Computed values

| Crystal | Symmetry | Case | Method | Remark | Result | lab value |
|---|---|---|---|---|---|---|
| zinc-blende LiBr | - | substitutional I impurity at the Br site, substituted fraction x = 1/27 | GW (G₀W₀@r²SCAN) | - | computed max. energy gap near E_F 7.254 eV; computed HOMO-LUMO gap 7.254 eV | undoped LiBr (NaCl structure, Fm-3m): band gap = 7.6 eV |
| AlGa2InIrCa (0 0 1) surface | #51 | t_film = 21.3 Å | HSE06 | - | vacuum work function 3.19 eV | - |
| Mg3Zn2In | P4/mmm | (110) surface, 4.6 Å film | r2SCAN | - | surface formation energy 0.72 J/m^2 | - |
| U2Ir2Sn | P4/mbm | In substituting for Sn, 25% In | HISS | doubtful | total magnetic moment per cell 17.21 Bohr magnetons | - |
| Zn2Sn3MgO6 | #25 | neutral native Mg interstitial, 24-atom host supercell | r²SCAN0 | - | computed max. energy gap near E_F 1.242 eV; computed HOMO-LUMO gap 1.242 eV | - |
| Al3ZnAu4Sr2 | #115 | - | PET-OMat-S (machine-learned potential) | - | Hill-averaged shear modulus G_H 16.25 GPa; isotropic Young's modulus in the Voigt–Reuss–Hill (VRH) scheme 45.18 GPa; stiffness matrix element C11 96.16 GPa; stiffness matrix element C12 38.80 GPa; stiffness matrix element C13 67.47 GPa; stiffness matrix element C33 87.63 GPa | - |
| RbMgBO3 | P213 | neutral Rb vacancy, 24-atom cell | EV93 | - | 589 nm reflectivity 3.350 %; index of refraction at 589 nm 1.448; k at 589 nm 0.013; index of refraction at 193 nm 1.798; k at 193 nm 0.084 | - |
| WO3 | #221 | substitutional Ga impurity at the W site, substituted fraction x = 1/8 | r2SCAN | - | computed HOMO-LUMO gap 0.000 eV | - |
| ordered AlAs0.75Sb0.25 | #121 | - | GW (G₀W₀@r²SCAN) | - | computed max. energy gap near E_F 1.766 eV; computed HOMO-LUMO gap 1.766 eV | - |
| Ga2NP | - | slab model of the (110) surface, thickness: approx. 9 Å, indexing: ordered cell, substitution: As for outermost P | HSE06 | - | computed minimum direct energy gap 2.429 eV | - |
| Cd3Zn4Te7 | R3m | Ag substituting for Cd (site 2 of 3), 1 in 9 | HSE06 | doubtful | computed max. energy gap near E_F 1.435 eV; total magnetic moment per cell 0.000 Bohr magnetons; maximum local spin moment 0.000 Bohr magnetons | - |
| CuWTi2 (1 1 0) surface | #123 | t_film = 6.7 Å | r²SCAN+SOC | - | surface formation energy 2.35 J/m^2 | - |